DFT results

r²SCAN gives Ga2Al7 (Cmmm) a volume of 16.3 Å³ per atom.